{"formula": "a-SiO₂ with an OH site density of 4.1 sites/nm²", "case": "bis(cyclopentadienyl)dimethylhafnium adsorbed on a full inhibitor layer of acetic acid (bound by AcOH + OH* → C2H3O2* + H2O; 3.4 per nm²), less one molecule per cell,, A = 1.45 nm² per cell", "xc": "r2SCAN+rVV10", "remark": "one patch of a glass that a learned potential made; the slab has a lower form", "minimum interatomic distance between H of the adsorbed molecule and O of the substrate surface [Å]": 2.41, "height of the precursor's Hf relative to the undisturbed layer's topmost non-H atom [Å]": 0.5, "net QTAIM (Bader) charge of the adsorbed species [e]": 0.01}
{"formula": "gas-phase dissociative electron attachment e⁻ + GaH2(SMe) → GaH2 + SMe⁻", "xc": "CCSD(T)//ωB97X-D3(BJ)", "remark": "not checked against measurements", "thermochemical reaction threshold ΔE(0 K) [eV]": 1.78}
{"formula": "otherwise Cl-terminated Si(001)-(2×1)", "case": "reaction Cl* + H* → HCl(g) (recombinative desorption) at the two atoms of one dimer (Ge-Cl and Ge-H), A = 2.36 nm² per surface cell", "xc": "rev-vdW-DF2//r2SCAN+rVV10", "remark": "not checked against measurements", "reaction energy to the separated products [eV]": 1.75, "energy change of reaction up to the adsorbed products [eV]": 1.33, "desorption energy E_des (gaseous product) [eV]": 0.42}
{"formula": "gaseous BMe2(CH2tBu)", "case": "name: dimethyl(neopentyl)borane", "xc": "r2SCAN-D4//ωB97X-D3(BJ)", "remark": "this method's mean absolute error is over its lab check's limit", "ionisation energy (vertical) [eV]": 9.41}
{"formula": "surface-fluorinated monoclinic ZrO₂(-111) (F coverage: 18.0 atoms/nm²)", "case": "ligand transfer F* + SiHCl(CH3)2 → Cl* + SiHF(CH3)2, which hands Cl to a top Zr atom (originally bonded to 5 F and 3 O), surface area of 1.33 nm² per cell", "xc": "RPBE//r2SCAN+rVV10", "remark": "not checked against measurements; includes a rearrangement after desorption; the ligand ends on another atom; the starting site has a lower form; the surface is metastable, as it has a lower form", "desorption energy of the product molecule [eV]": -1.56}
{"formula": "CH3CCHC(CH2)O adsorbed on Co/Si-terminated CoSi(100)", "xc": "rev-vdW-DF2", "remark": "this method missed its lab check", "ΔEf (vs. CH₄(g), H₂O(g), H₂(g)) [eV]": 4.42}
{"formula": "2×1-reconstructed Si(100) slab with both atoms of every dimer singly Cl-terminated", "case": "C atom (in CH3; bonded to 3 H, and to Si of the surface) of reacted GaMe3 (split into C2H6ClGa (with Cl from the slab, with no bond to the surface) and CH3 (on Si)), surface concentration Γ = 0.85 nm⁻²", "xc": "HSE06 ΔSCF on r2SCAN+rVV10 geometries", "remark": "its lab check passed, but had no case like this; other products may be lower", "C 1s core-level binding energy (CLBE, from the surface's pre-adsorption vacuum level, aligned to one measured peak) [eV]": 289.38}
{"formula": "4H-SiC", "sg": "P6₃mc", "case": "Be(C) defect, 4H, [Be_C(k)] = 1×10²⁰ cm⁻³, q = +4, Be atom relaxed off-site, akin to an interstitial–vacancy complex, electron–phonon scattering not included", "xc": "PBEsol (partly with r2SCAN force constants) + T-matrix and Boltzmann transport", "remark": "the same calculation in r2SCAN missed its lab check on dopants that give free carriers; the defect's scattering is probably a little low; from a small supercell, whose images affect the defect strongly", "in-plane (⊥ c) lattice thermal conductivity at 300 K [W/(m·K)]": 182, "phonon thermal conductivity parallel to the c-axis at T = 300 K [W/(m·K)]": 165}
{"formula": "complex of MoH(O)₂F with SiH₃SiH₂F formed when MoO₂F₂ and Si₂H₆ exchange ligands in the gas phase", "case": "in the singlet electronic state", "xc": "ωB97X-D3(BJ)", "distance between the Si and F atoms that become bonded in the reaction [Å]": 1.65, "Mayer bond order (MBO) of the Si–F bond created during the reaction": 0.87}
{"formula": "gaseous MoO2Me", "case": "name: methyldioxomolybdenum", "xc": "ωB97M-V//ωB97X-D3(BJ)", "remark": "a ground state's spin is unsure", "Mo 4d character of the excess-electron orbital in the relaxed anion [%]": 71, "O 2p character of the excess-electron orbital in the relaxed anion [%]": 19, "fraction of the excess-electron orbital not spanned by the occupied free-atom shells at the anion equilibrium geometry [%]": 6, "root-mean-square radius of the excess electron's orbital at the optimized anion geometry [Å]": 1.4}
{"formula": "gas-phase dissociative ionization e⁻ + EtCOOH → CH3CHC(O)OH + H⁺ + 2 e⁻", "case": "parent molecule: propionic acid", "xc": "ωB97M-V//ωB97X-D3(BJ)", "thermochemical reaction threshold ΔE(0 K) [eV]": 17.38}
{"formula": "In-Ga-Zn oxide (amorphous, 3:1:1 metal atomic ratio)", "case": "Ga atom (neighbours O at 1.83, 1.88, 2.03 and 2.14 Å; nearest metal In at 3.02 Å; 1.83 Å from the defect) at an O vacancy (charge +1; the missing O was bonded to 2 In and 1 Ga; nearest metals Ga at 1.8 Å, In at 2.0 Å, In at 2.9 Å, In at 3.3 Å and Zn at 3.3 Å)", "xc": "LAK on r2SCAN geometries", "remark": "not checked against measurements; a learned potential made the glass; the isotropic part lacks core polarization; this form is never the stable one in HSE06", "isotropic component of the ⁶⁹Ga hyperfine coupling tensor [MHz]": 1040, "smallest-magnitude principal component of the ⁶⁹Ga HFC tensor [MHz]": 997, "intermediate-magnitude principal component of the gallium-69 hyperfine interaction [MHz]": 1002, "⁶⁹Ga hyperfine coupling Azz (largest-magnitude principal value) [MHz]": 1121}